Task: estimate the HSE06-D3//r2SCAN+rVV10 result for adsorbed SiH2I2 on clean anatase-TiO2(101) (molecular adsorbate, areal density 0.86 nm⁻²) (remark: not checked against measurements; at best metastable, as a reacted form is lower in r2SCAN+rVV10).
Answer: electronic adsorption energy ΔE_ads, exothermic negative -1.19 eV

Q: What does rev-vdW-DF2//r2SCAN+rVV10 give for hydroxylated rutile SnO2(110) with 4.7 terminal OH and 4.7 bridging OH per nm², with SiCl4 adsorbed (molecular adsorbate, areal density 0.78 nm⁻²) (remark: not checked against measurements; depends on the slab's thickness)?
A: The electronic adsorption energy ΔE_ads, exothermic negative is -0.37 eV.

Task: estimate the RPA+rSE@PBEsol//r2SCAN+rVV10 result for MoF6 adsorbed on the hydroxylated (0001) surface of α-Al2O3, with 15.3 bridging OH groups per nm² (molecular adsorbate, areal density 0.73 nm⁻²) (remark: not checked against measurements; probably bound too strongly, as single excitations are large; a bond of the surface opens).
Answer: electronic adsorption energy ΔE_ads, exothermic negative -0.73 eV

Task: estimate the rev-vdW-DF2//r2SCAN+rVV10 result for Hf(NEtMe)4 adsorbed on Si(110), with one H on each top Si atom (molecular adsorbate, areal density 0.60 nm⁻²) (remark: not checked against measurements).
Answer: electronic adsorption energy ΔE_ads, exothermic negative -0.68 eV

Q: What does r2SCAN+rVV10 give for SiH2I2 adsorbed on AlN(0001), with NH2 on three in four of the top Al atoms and NH3 on the rest (coverage 1.00 per nm², intact) (remark: not checked against measurements; the slab has an unscreened polarization field)?
A: The electronic adsorption energy ΔE_ads, exothermic negative is -0.43 eV.

Task: estimate the rev-vdW-DF2 result for Si-terminated IrSi(011) slab (axes b < a < c) carrying adsorbed CH3CH2CH3 (remark: this method missed its lab check).
Answer: adsorbate binding energy (negative = attractive) -0.35 eV and formation energy relative to CH4(g) and H2(g) 0.98 eV

Task: estimate the r2SCAN+rVV10 result for SO2 adsorbate on TiN(111) capped with a saturated NH layer in place of the next N layer (molecular adsorbate, areal density 1.08 nm⁻²) (remark: not checked against measurements; an idealized termination).
Answer: electronic adsorption energy ΔE_ads, exothermic negative -0.76 eV

Q: What does rev-vdW-DF2 give for RuCpEt(CO)2 adsorbed on Ru(0001), with a quarter layer of O in hcp hollows (2×2) (molecular adsorbate, areal density 0.99 nm⁻²) (remark: not checked against measurements; at best metastable, as a reacted form is lower in r2SCAN+rVV10)?
A: The electronic adsorption energy ΔE_ads, exothermic negative is -2.34 eV.

Task: estimate the RPBE-D3//r2SCAN+rVV10 result for BuOH adsorbed on dried amorphous SiO2, with strained, exposed Si and 1.4 free OH per nm² (coverage 0.69 per nm², intact) (remark: the same calculation in r2SCAN+rVV10 missed its lab check; one small patch, and a learned potential made the glass; the surface is metastable, as it has a lower form).
Answer: electronic adsorption energy ΔE_ads, exothermic negative -1.37 eV

Task: estimate the vdW-DF2 result for 2,2,6,6-tetramethyl-3,5-heptanedione (enol) adsorbed on bare β-Mo2N(001) (coverage 0.69 per nm², intact) (remark: the same calculation in r2SCAN+rVV10 missed its lab check; the surface is metastable, as it has a lower form).
Answer: electronic adsorption energy ΔE_ads, exothermic negative -1.82 eV

Task: estimate the rev-vdW-DF2 result for the NH3/Rh(211) adsorption system (remark: this method missed its lab check).
Answer: adsorbate binding energy (negative = attractive) -1.21 eV

Task: estimate the rev-vdW-DF2//r2SCAN+rVV10 result for N2 on Si0.5Ge0.5(100) with mixed Si–Ge dimers, OH on the Si end and H on the Ge end, on alternate sides of the row (molecular adsorbate, areal density 0.82 nm⁻²) (remark: not checked against measurements; one random arrangement of the alloy).
Answer: electronic adsorption energy ΔE_ads, exothermic negative -0.15 eV

Task: estimate the r2SCAN+rVV10 result for GeH4 adsorbed at the bare (010) face of β-Ga2O3 (molecular adsorbate, areal density 0.73 nm⁻²) (remark: not checked against measurements; the surface is metastable, as it has a lower form; at best metastable, as a reacted form is lower in r2SCAN+rVV10).
Answer: electronic adsorption energy ΔE_ads, exothermic negative -0.73 eV

Q: What does rev-vdW-DF2 give for CO2 adsorbed on (112)-oriented, Si-terminated tetragonal MoSi2 after prior adsorption of 7.3 O atoms/nm² (surface cell area 1.24 nm²) (remark: this method missed its lab check on clean surfaces; the surface itself rearranges; the layer rearranges into a lower form than its reference; the layer has a lower arrangement that the search missed; may include a further rebuilding of the surface)?
A: The adsorbate binding energy (negative = attractive) is -1.83 eV and the change in adsorption energy relative to the clean surface (positive = weaker binding) is -0.99 eV.

Task: estimate the r2SCAN+rVV10//rev-vdW-DF2 result for H2 adsorbed on Al-terminated RuAl(100) precovered with 1.9 tmm per nm² (1.07 nm² cell, tmm: trimethylenemethane) (remark: the same calculation in rev-vdW-DF2 missed its lab check on clean surfaces).
Answer: adsorbate binding energy (negative = attractive) -0.06 eV and change in adsorption energy relative to the clean surface (positive = weaker binding) -0.02 eV

Task: estimate the rev-vdW-DF2//r2SCAN+rVV10 result for CO adsorbed on hydroxylated wurtzite ZnO(10-10), with 3.0 terminal OH, 3.0 bridging OH and 3.0 H2O per nm² (molecular adsorbate, areal density 0.75 nm⁻²) (remark: not checked against measurements; at best metastable, as a reacted form is lower in r2SCAN+rVV10).
Answer: electronic adsorption energy ΔE_ads, exothermic negative -0.16 eV

Task: estimate the RPBE result for CF adsorbed on bare W(110) (coverage 0.88 per nm², intact) (remark: the same calculation in r2SCAN+rVV10 missed its lab check).
Answer: electronic adsorption energy ΔE_ads, exothermic negative -5.11 eV

Task: estimate the rev-vdW-DF2//r2SCAN+rVV10 result for SiH2Cl2 adsorbed on bare MgO(100) (coverage 0.71 per nm², intact) (remark: not checked against measurements; a bond of the surface opens).
Answer: electronic adsorption energy ΔE_ads, exothermic negative -1.18 eV

Task: estimate the rev-vdW-DF2 result for Mo((CH3)3CN)2(N(CH3)2)2 adsorbed on Mo(110) precovered with 4.6 CN per nm² (surface cell area 1.75 nm²) (remark: this method missed its lab check on clean surfaces; the surface itself rearranges; the layer rearranges into a higher form than its reference, and a lower one may exist).
Answer: adsorbate binding energy (negative = attractive) -2.17 eV and change in adsorption energy relative to the clean surface (positive = weaker binding) 2.51 eV

Task: estimate the r2SCAN+rVV10//rev-vdW-DF2 result for H2 adsorbed on Ir(111) precovered with 1.9 acac per nm² (1.61 nm² cell, acac: acetylacetonate) (remark: the same calculation in rev-vdW-DF2 missed its lab check on clean surfaces; an adsorbed state may be short-lived).
Answer: adsorbate binding energy (negative = attractive) -0.10 eV

Q: What does HSE06-D3//r2SCAN+rVV10 give for WOCl4 adsorbed on hydroxylated monoclinic ZrO2(-111), with 4.5 bridging OH per nm² (coverage 0.75 per nm², intact) (remark: not checked against measurements; a bond of the surface opens)?
A: The electronic adsorption energy ΔE_ads, exothermic negative is -2.98 eV.

Task: estimate the RPBE//rev-vdW-DF2 result for SiH2F2/t-WSi2(112) (Si-terminated) (remark: the same calculation in rev-vdW-DF2 missed its lab check).
Answer: adsorbate binding energy (negative = attractive) 0.09 eV and formation energy taking HF(g), SiH4(g) and H2(g) as reference states -2.13 eV

Q: What does rev-vdW-DF2//r2SCAN+rVV10 give for CoCp2 adsorbed on amorphous InGaZnO4 with 6.9 OH per nm² (molecular adsorbate, areal density 0.86 nm⁻²) (remark: not checked against measurements; the gap nearly closes, so it's sensitive to the cell and method; one small patch, and a learned potential made the glass; the surface is metastable, as it has a lower form)?
A: The electronic adsorption energy ΔE_ads, exothermic negative is -1.07 eV.

Task: estimate the r2SCAN+rVV10 result for CO adsorbed on bare GaN(10-10) (coverage 1.01 per nm², intact) (remark: not checked against measurements).
Answer: electronic adsorption energy ΔE_ads, exothermic negative -0.72 eV

Q: What does rev-vdW-DF2//r2SCAN+rVV10 give for CHF3 on a Ge(100)-(2×1) slab whose dimer atoms each carry one Cl (molecular adsorbate, areal density 0.78 nm⁻²) (remark: not checked against measurements)?
A: The electronic adsorption energy ΔE_ads, exothermic negative is -0.14 eV.

Q: What does r2SCAN+rVV10 give for SiMe3(OMe) adsorbed on diamond(100)-(2×1), with one H on each dimer atom (molecular adsorbate, areal density 0.99 nm⁻²) (remark: not checked against measurements)?
A: The electronic adsorption energy ΔE_ads, exothermic negative is -0.43 eV.

Q: What does RPBE-D3//r2SCAN+rVV10 give for AlMe3 adsorbed on bare monoclinic HfO2(001) (molecular adsorbate, areal density 0.95 nm⁻²) (remark: not checked against measurements; counts from the monomer, though the vapour can be largely dimers; the surface is metastable, as it has a lower form; at best metastable, as a reacted form is lower in r2SCAN+rVV10)?
A: The electronic adsorption energy ΔE_ads, exothermic negative is -1.86 eV.

Q: What does vdW-DF2 give for HfI4 on clean Ta-terminated θ-TaN(0001) (molecular adsorbate, areal density 1.12 nm⁻²) (remark: the same calculation in r2SCAN+rVV10 missed its lab check; partly dissociated, with a bond stretched by over 18%; the surface is metastable, as it has a lower form)?
A: The electronic adsorption energy ΔE_ads, exothermic negative is -3.13 eV.

Q: What does rev-vdW-DF2 give for CoCp2 adsorbed on bare Ti(0001) (molecular adsorbate, areal density 0.84 nm⁻²) (remark: the same calculation in r2SCAN+rVV10 missed its lab check; the program warned about an electronic state; partly dissociated, with a bond stretched by over 18%)?
A: The electronic adsorption energy ΔE_ads, exothermic negative is -5.61 eV.

Task: estimate the optB88-vdW//rev-vdW-DF2 result for atomic Cl adsorbed on Sc/Si-terminated ScSi(010) (axes c < a < b) (remark: the same calculation in rev-vdW-DF2 missed its lab check; the program warned about an electronic state).
Answer: adsorbate binding energy (negative = attractive) -4.87 eV and formation energy relative to HCl(g) and H2(g) -2.67 eV

Task: estimate the RPBE result for HF adsorbed on bare TaC(100) (coverage 0.78 per nm², intact) (remark: the same calculation in r2SCAN+rVV10 missed its lab check; at best metastable, as a reacted form is lower in r2SCAN+rVV10).
Answer: electronic adsorption energy ΔE_ads, exothermic negative -0.21 eV

Task: estimate the r2SCAN+rVV10//rev-vdW-DF2 result for Co(Me-amd)2 adsorbed on Co(0001) (Me-amd: N,N'-dimethylacetamidinate) (remark: the same calculation in rev-vdW-DF2 missed its lab check; its magnetic state may differ from rev-vdW-DF2's; may be bound too weakly, as this method favours another spin).
Answer: adsorbate binding energy (negative = attractive) -3.56 eV and formation energy referenced to solid Co and gas-phase CH4, NH3 and H2 8.28 eV